GeSSe in Pc / PET-MAD-S 1.6 (machine-learned potential) / bulk elastic modulus 23 GPa